Simulation summary

TaSiC2 [No. 160] by PET-OMat-S (machine-learned potential) => modulus of rigidity (Hill average) 88.46 GPa, VRH-averaged elastic modulus E 230.2 GPa, stiffness matrix element C11 353.5 GPa, stiffness matrix element C12 111.8 GPa, stiffness matrix element C13 101.2 GPa, stiffness matrix element C33 400.9 GPa
YScIn2N4 (yttrium scandium indium nitride) [No. 166] by MACE-MPA-0 (machine-learned potential) => modulus of rigidity (Hill average) 75.56 GPa, VRH-averaged elastic modulus E 191.2 GPa, stiffness matrix element C11 284.7 GPa, stiffness matrix element C12 94.79 GPa, stiffness matrix element C13 67.79 GPa, stiffness matrix element C33 209.5 GPa
Cd2Zn2TeSe3 [No. 160] by PET-OMAD-S (machine-learned potential) => modulus of rigidity (Hill average) 18.81 GPa, VRH-averaged elastic modulus E 50.39 GPa, stiffness matrix element C11 81.09 GPa, stiffness matrix element C12 38.69 GPa, stiffness matrix element C13 35.14 GPa, stiffness matrix element C33 91.48 GPa
bcc iron [No. 229] by EAM (force field) => modulus of rigidity (Hill average) 81.78 GPa, VRH-averaged elastic modulus E 212.6 GPa, stiffness matrix element C11 242.0 GPa, stiffness matrix element C12 144.9 GPa, stiffness matrix element C44 116.0 GPa, ν_H 0.300 [measured: shear modulus = 81.6 GPa (293 K), Young's modulus = 197 GPa (refined iron), C11 = 226 GPa (α, 298 K), C12 = 135 GPa (single crystal, 293 K), C44 = 118 GPa (bcc, single crystal, 298 K), Poisson's ratio = 0.28 (α, 293 K)]
BaPbS2O6 [No. 11] by SevenNet-l3i5 (machine-learned potential) => modulus of rigidity (Hill average) 16.24 GPa, VRH-averaged elastic modulus E 41.97 GPa, maximum phonon frequency at Γ (simulation cell) 952.0 cm⁻¹, E_mix (ref. PbSO3 and BaSO3, both Pnma) -5.818 meV per atom, ν_H 0.292, polycrystalline longitudinal elastic wave velocity v_l 3.307 km s⁻¹
K4Se3S3 [P1] by PBEsol => modulus of rigidity (Hill average) 9.98 GPa, VRH-averaged elastic modulus E 25.05 GPa, maximum phonon frequency at Γ (simulation cell) 443.0 cm⁻¹, E_mix (ref. K2S3 and K2Se3, both Cmc21) 27.30 meV per atom, ν_H 0.255, polycrystalline longitudinal elastic wave velocity v_l 3.243 km s⁻¹
Li4C2SO5 [No. 5] by MACE-MPA-0 (machine-learned potential) => modulus of rigidity (Hill average) 21.06 GPa, VRH-averaged elastic modulus E 53.17 GPa, maximum phonon frequency at Γ (simulation cell) 1501 cm⁻¹, E_mix (ref. Li2CO3 and Li2CS3, both C2/c) 26.77 meV per atom, ν_H 0.262, polycrystalline longitudinal elastic wave velocity v_l 5.720 km s⁻¹
ZrPI [No. 156] by r2SCAN+rVV10 => modulus of rigidity (Hill average) 20.52 GPa, VRH-averaged elastic modulus E 50.22 GPa, stiffness matrix element C11 96.14 GPa, stiffness matrix element C12 23.45 GPa, stiffness matrix element C13 7.31 GPa